According to ωB97X-D3(BJ), the post-reactive complex in the gas-phase reaction of Ni(CH2CHCH2)2 with PH3 to give Ni(CH2CHCH2)(PH2) and CH3CHCH2 (calculated as a singlet) has a Ni-C distance (bond that the reaction breaks) of 2.04 Å, a Ni-C Mayer bond order (bond that the reaction breaks) of 1.06, a H-P distance (bond that the reaction breaks) of 3.90 Å, a H-P Mayer bond order (bond that the reaction breaks) of 0.00, a Ni-P distance (bond that the reaction forms) of 2.21 Å and a Ni-P Mayer bond order (bond that the reaction forms) of 0.86.

According to ωB97X-D3(BJ), the gas-phase protolysis NiCp2 + CH3SH → Ni(CH3S)Cp + CpH has a Ni-C distance (reacting bond in the first reactant) of 2.19 Å, a Ni-C Mayer bond order (reacting bond in the first reactant) of 1.87, a Hirshfeld charge on the Ni in the first reactant of 0.23 e, a H-S distance (reacting bond in the second reactant) of 1.34 Å and a H-S Mayer bond order (reacting bond in the second reactant) of 0.98.